First-principles data

Formula, Space group, System, Method, Remark, Electron effective mass m* [m_0]
Mg2ScNbO6, P4/mmm, -, PW91, -, 0.29
KLaZr2O6, Pmm2, -, PBEsol, doubtful, 0.68
SnHfO4, P-421m, -, PBEsol, -, 0.39
MgSiO3 (magnesium metasilicate), Ibam, -, mBJ, -, 0.56
SnGeSe2, Pmc21, [100] axis strained uniaxially by -1%, GLLB-SC, -, 0.28
GeSi5N8, Pm, "+1.5% biaxial strain in the (001) plane, other dimensions held", PBE, -, 0.44
Ta2NbSbO10, Amm2, -, PBE, -, 1.40
YSc2N3, C2/c, -, mBJ, doubtful, 0.33
Sc3Ga2AlN6, Cm, (100) in-plane biaxial strain of +0.8%, r2SCAN, -, 0.33
WMoO6, -, "sheet, +2.4% biaxial strain in its plane", PBEsol, doubtful, 0.78
Na2TaNbO6, P4/mmm, -, PBEsol, doubtful, 0.40
AuBiBr4, Cmmm, -, PBE+D3(BJ), -, 0.32